First-principles data

Y atom inserted into amorphous W50Si20N30, relaxation started from the biggest holes in the network, averaged over sites
functional: r²SCAN
remark: a learned potential made the glass
Bader charge of Y at rest: 1.77 e
VB(Y), relaxed site: 13.1 Å3
magnetic moment of Y at its equilibrium site: 0 μB
nearest-neighbour distance from Y at its equilibrium position: 2.32 Å

α-Al2O3, hafnium-yttrium pair (Hf_Al–Y_Al), charge -1, atom: Y with 6 O at 2.08 to 2.36 Å, part of the defect
functional: r²SCAN
ground-state Bader charge of Y: 1.98 e

extra Y atom in amorphous SiO2 with one OH group per six Si, charge state q = +3, lowest-energy site per supercell, averaged over supercells
functional: r²SCAN
remark: the glass is a bond-switching model
QTAIM charge of Y: 2.39 e
total magnetization: 0.0 μB

CoSi2 [Fm-3m, cubic], vacancy-mediated migration of yttrium, substitutional on the Co site, paired with V_Co
functional: r²SCAN
Bader atomic charge of yttrium in the transition-state configuration: 1.54 e
Y magnetic moment at the saddle point: 0 μB
relaxation volume at the saddle point: 24.8 Å3
d_min(Y-Si) at the TS: 2.66 Å
d_min(Y-Co) at the TS: 2.67 Å